Ba2 Sn3 (No. 64)
functional: r2SCAN
unscreened plasma energy of free electrons: 3.14 eV
least unscreened plasma energy over polarisations: 1.49 eV
lowest plasmon: 10.48 eV
sunlight absorbed by an opaque piece: 45 %
daylight through a 10 nm film: 27 %
width of hyperbolic range: 0.00 eV

Ga2 Mg3 Zn4 (No. 12)
functional: r2SCAN
unscreened plasma energy of free electrons: 6.73 eV
least unscreened plasma energy over polarisations: 5.89 eV
lowest plasmon: 12.72 eV
sunlight absorbed by an opaque piece: 25 %
daylight through a 10 nm film: 8 %
width of hyperbolic range: 0.00 eV

Bi3 La1 Rh2 (No. 26)
functional: r2SCAN
unscreened plasma energy of free electrons: 2.84 eV
least unscreened plasma energy over polarisations: 2.56 eV
lowest plasmon: 14.15 eV
sunlight absorbed by an opaque piece: 43 %
daylight through a 10 nm film: 23 %
width of hyperbolic range: 0.00 eV

Pd1 Sc1 Y1 (No. 62)
functional: r2SCAN
unscreened plasma energy of free electrons: 2.26 eV
least unscreened plasma energy over polarisations: 1.77 eV
lowest plasmon: 12.39 eV
plasmonic quality −ε1/ε2 at 633 nm: 0.17
sunlight absorbed by an opaque piece: 47 %
daylight through a 10 nm film: 34 %

Zr4CuN2 (Cmcm)
functional: r2SCAN
unscreened plasma energy of free electrons: 2.97 eV
least unscreened plasma energy over polarisations: 2.35 eV
lowest plasmon: 15.93 eV
sunlight absorbed by an opaque piece: 47 %
daylight through a 10 nm film: 27 %
width of hyperbolic range: 0.00 eV

Y2Ag2Sn3 (Cmcm)
functional: r2SCAN
unscreened plasma energy of free electrons: 2.70 eV
least unscreened plasma energy over polarisations: 1.73 eV
lowest plasmon: 13.12 eV
sunlight absorbed by an opaque piece: 46 %
daylight through a 10 nm film: 21 %
width of hyperbolic range: 0.00 eV

ordered Hf0.5Zr0.5Ru (No. 123)
functional: r2SCAN
unscreened plasma energy of free electrons: 4.47 eV
lowest plasmon: 12.62 eV
sunlight absorbed by an opaque piece: 46 %
daylight through a 10 nm film: 22 %
width of hyperbolic range: 0.00 eV
mean interband ε2 from 800 to 2500 nm: 28

La2MgAlO6 (R-3)
functional: r2SCAN
unscreened plasma energy of free electrons: 1.71 eV
least unscreened plasma energy over polarisations: 1.34 eV
lowest plasmon: 1.80 eV
width of clear window above plasmon: 3.70 eV
sunlight absorbed by an opaque piece: 76 %
daylight through a 10 nm film: 95 %

B1 Ge6 Nb10 (No. 162)
functional: r2SCAN
unscreened plasma energy of free electrons: 3.13 eV
least unscreened plasma energy over polarisations: 3.05 eV
lowest plasmon: 20.16 eV
plasmonic quality −ε1/ε2 at 633 nm: 0.05
sunlight absorbed by an opaque piece: 43 %
daylight through a 10 nm film: 24 %

Al4 Pd2 Sr1 Y1 (No. 38)
functional: r2SCAN
unscreened plasma energy of free electrons: 3.96 eV
least unscreened plasma energy over polarisations: 3.50 eV
lowest plasmon: 13.59 eV
plasmonic quality −ε1/ε2 at 633 nm: 0.06
sunlight absorbed by an opaque piece: 42 %
daylight through a 10 nm film: 29 %

As4 Ca1 Ru6 (No. 187)
functional: r2SCAN
unscreened plasma energy of free electrons: 3.01 eV
least unscreened plasma energy over polarisations: 2.54 eV
lowest plasmon: 9.55 eV
sunlight absorbed by an opaque piece: 45 %
daylight through a 10 nm film: 26 %
width of hyperbolic range: 0.00 eV

ScGe (Cmcm)
functional: r2SCAN
unscreened plasma energy of free electrons: 3.97 eV
least unscreened plasma energy over polarisations: 2.27 eV
lowest plasmon: 16.08 eV
sunlight absorbed by an opaque piece: 51 %
daylight through a 10 nm film: 31 %
width of hyperbolic range: 0.00 eV

Ga8 Pd3 Y3 (No. 71)
functional: r2SCAN
unscreened plasma energy of free electrons: 3.17 eV
least unscreened plasma energy over polarisations: 2.84 eV
lowest plasmon: 14.24 eV
sunlight absorbed by an opaque piece: 42 %
daylight through a 10 nm film: 18 %
width of hyperbolic range: 0.00 eV

Ho1 Rh2 Si2 (No. 139)
functional: r2SCAN
unscreened plasma energy of free electrons: 4.40 eV
least unscreened plasma energy over polarisations: 3.79 eV
lowest plasmon: 17.02 eV
plasmonic quality −ε1/ε2 at 633 nm: 0.15
sunlight absorbed by an opaque piece: 42 %
daylight through a 10 nm film: 29 %

Al1 Pt4 Sc2 Si1 (No. 38)
functional: r2SCAN
unscreened plasma energy of free electrons: 3.67 eV
least unscreened plasma energy over polarisations: 2.37 eV
lowest plasmon: 13.41 eV
sunlight absorbed by an opaque piece: 50 %
daylight through a 10 nm film: 22 %
width of hyperbolic range: 0.00 eV

LaCuSn2 (Cmcm)
functional: r2SCAN
unscreened plasma energy of free electrons: 3.09 eV
least unscreened plasma energy over polarisations: 2.11 eV
lowest plasmon: 13.04 eV
plasmonic quality −ε1/ε2 at 633 nm: 0.10
sunlight absorbed by an opaque piece: 41 %
daylight through a 10 nm film: 24 %

Ca1 La2 Rh4 Sn3 (No. 115)
functional: r2SCAN
unscreened plasma energy of free electrons: 3.03 eV
least unscreened plasma energy over polarisations: 2.56 eV
lowest plasmon: 13.08 eV
sunlight absorbed by an opaque piece: 47 %
daylight through a 10 nm film: 23 %
width of hyperbolic range: 0.00 eV

Ga3 Ni5 Si2 (No. 63)
functional: r2SCAN
unscreened plasma energy of free electrons: 4.71 eV
least unscreened plasma energy over polarisations: 3.45 eV
lowest plasmon: 17.86 eV
plasmonic quality −ε1/ε2 at 633 nm: 0.03
sunlight absorbed by an opaque piece: 43 %
daylight through a 10 nm film: 34 %

Al1 Cu2 Ir1 Sc4 (No. 166)
functional: r2SCAN
unscreened plasma energy of free electrons: 3.66 eV
least unscreened plasma energy over polarisations: 3.13 eV
lowest plasmon: 13.28 eV
sunlight absorbed by an opaque piece: 45 %
daylight through a 10 nm film: 31 %
width of hyperbolic range: 0.00 eV

Ga12 Ru1 Y4 (No. 229)
functional: r2SCAN
unscreened plasma energy of free electrons: 3.88 eV
lowest plasmon: 14.45 eV
plasmonic quality −ε1/ε2 at 633 nm: 0.26
sunlight absorbed by an opaque piece: 37 %
daylight through a 10 nm film: 23 %
mean interband ε2 from 800 to 2500 nm: 49

Ga1 Ni1 Te1 (No. 166)
functional: r2SCAN+rVV10
unscreened plasma energy of free electrons: 4.74 eV
least unscreened plasma energy over polarisations: 3.44 eV
lowest plasmon: 17.09 eV
sunlight absorbed by an opaque piece: 48 %
daylight through a 10 nm film: 34 %
width of hyperbolic range: 0.00 eV

Ag1 Eu1 Sb1 (No. 194)
functional: r2SCAN+rVV10
unscreened plasma energy of free electrons: 1.53 eV
least unscreened plasma energy over polarisations: 0.97 eV
lowest plasmon: 12.26 eV
sunlight absorbed by an opaque piece: 58 %
daylight through a 10 nm film: 20 %
width of hyperbolic range: 0.00 eV

Ag1 Mg1 Pt2 (No. 123)
functional: r2SCAN
unscreened plasma energy of free electrons: 6.59 eV
least unscreened plasma energy over polarisations: 6.13 eV
plasmonic quality −ε1/ε2 at 633 nm: 0.35
sunlight absorbed by an opaque piece: 34 %
daylight through a 10 nm film: 29 %
width of hyperbolic range: 0.00 eV

Co1 Ir1 Ta1 Zn1 (No. 216)
functional: r2SCAN
unscreened plasma energy of free electrons: 3.00 eV
lowest plasmon: 16.21 eV
sunlight absorbed by an opaque piece: 51 %
daylight through a 10 nm film: 20 %
mean interband ε2 from 800 to 2500 nm: 21

Ag2 Cl6 Li1 Zn1 (No. 1)
functional: r2SCAN
unscreened plasma energy of free electrons: 1.63 eV
least unscreened plasma energy over polarisations: 0.24 eV
lowest plasmon: 18.70 eV
interband onset: 0.43 eV
sunlight absorbed by an opaque piece: 87 %
daylight through a 10 nm film: 84 %

Pd2 Se1 Te2 (No. 11)
functional: r2SCAN
unscreened plasma energy of free electrons: 4.00 eV
least unscreened plasma energy over polarisations: 3.55 eV
lowest plasmon: 17.55 eV
plasmonic quality −ε1/ε2 at 633 nm: 0.55
sunlight absorbed by an opaque piece: 33 %
daylight through a 10 nm film: 27 %

Ag2 La1 (No. 191)
functional: r2SCAN
unscreened plasma energy of free electrons: 4.72 eV
least unscreened plasma energy over polarisations: 3.97 eV
lowest plasmon: 4.13 eV
width of clear window above plasmon: 0.00 eV
plasmonic quality −ε1/ε2 at 633 nm: 0.94
sunlight absorbed by an opaque piece: 33 %

Nb1 W14 Zr1 (No. 65)
functional: r2SCAN
unscreened plasma energy of free electrons: 6.39 eV
least unscreened plasma energy over polarisations: 6.26 eV
lowest plasmon: 15.53 eV
plasmonic quality −ε1/ε2 at 633 nm: 0.09
sunlight absorbed by an opaque piece: 37 %
daylight through a 10 nm film: 19 %

Ti2NbB6 (P6/mmm)
functional: r2SCAN
unscreened plasma energy of free electrons: 6.23 eV
lowest plasmon: 23.35 eV
sunlight absorbed by an opaque piece: 41 %
daylight through a 10 nm film: 23 %
width of hyperbolic range: 0.00 eV
mean interband ε2 from 800 to 2500 nm: 20

LaNiBC (P4/nmm)
functional: r2SCAN
unscreened plasma energy of free electrons: 2.54 eV
least unscreened plasma energy over polarisations: 1.78 eV
lowest plasmon: 12.32 eV
sunlight absorbed by an opaque piece: 53 %
daylight through a 10 nm film: 31 %
width of hyperbolic range: 0.00 eV

Nb6 Pt1 Rh1 (No. 200)
functional: r2SCAN
unscreened plasma energy of free electrons: 2.87 eV
lowest plasmon: 16.35 eV
plasmonic quality −ε1/ε2 at 633 nm: 0.14
sunlight absorbed by an opaque piece: 32 %
daylight through a 10 nm film: 10 %
mean interband ε2 from 800 to 2500 nm: 72

Cu4 In1 Zn8 (No. 139)
functional: r2SCAN
unscreened plasma energy of free electrons: 6.14 eV
least unscreened plasma energy over polarisations: 6.06 eV
lowest plasmon: 12.53 eV
plasmonic quality −ε1/ε2 at 633 nm: 1.3
sunlight absorbed by an opaque piece: 19 %
daylight through a 10 nm film: 15 %